Calculated properties

rubidium hexafluoroarsenate [R3̄] was studied in r2SCAN+rVV10 (remark: without LO-TO splitting), where its highest-frequency Γ mode without LO–TO splitting equals 679 1/cm. cinnabar (HgS) [P3221] was studied in r2SCAN, of the electrons alone, at long wavelengths, where its optical birefringence equals 0.307 and its optical index n equals 2.766. Experiment gives it a size of the birefringence of 0.347 (cinnabar, at 589 nm, mean value, natural mineral) and a refractive index of 2.9 (vermilion, pigment, visible light). Within a learned potential, on a structure that the potential relaxed and DFT didn't, lanthanum scandium sulfide (LaScS₂) [R3̄m] is found to have a volume after relaxation with a machine-learning interatomic potential instead of DFT of 20.77 Å³/atom, a formation energy from a machine-learning potential on its own relaxed structure without DFT relaxation of -2.224 eV per atom and a MLIP energy above competing phases (MLIP-relaxed structure, no DFT relaxation) of 31 meV per atom. Within r2SCAN+rVV10, Sr3O2I2 [C2/m] (remark: or more) is found to have a highest hole effective mass in any crystal direction of 50 m_e. CaZrN2 [R-3m] was studied in DFT-r2SCAN, where its crystal density equals 4.98 g cm⁻³ and its E_coh equals 6.10 eV per atom. rubidium potassium arsenide (RbK₂As) [Fm3̄m] was studied in r2SCAN+rVV10, where its formation energy from the elements equals -0.46 eV per atom. Within r2SCAN, for one domain at 0 K, zinc-blende LiF [F-43m] is found to have a magnitude of d33 along [001] of 0.0 pC/N. Within phonons alone in r2SCAN, at 300 K, AlB2-type tantalum diboride [P6/mmm] is found to have an electron mean free path λ at 300 K (r2SCAN) of 5.6 nm. lead tin iodide (PbSn₂I₆) [R3̄m] was studied in rev-vdW-DF2, where its volume equals 41.3 Å³/atom. Within DFT-HSE06, lithium iron arsenide (Li₄FeAs₂) [Pma2] is found to have a net spin moment of 0.00 Bohr magnetons per atom. cesium copper scandium iodide (Cs₂CuScI₆) [Fm3̄m] was studied in r2SCAN+rVV10, where its volume equals 37.9 Å³/atom. La₂AcIn intermetallic [Cmcm] was studied in r2SCAN+rVV10 (remark: the magnetic order is undecided), where its maximum local magnetic moment equals 0.12 μB, its saturation magnetisation μ_0M_s equals 0.05 T, its magnitude of the spin polarisation P at the Fermi energy equals 11 % and its energy gain of the FM state over the most stable alternative spin configuration equals 2 meV per magnetic atom.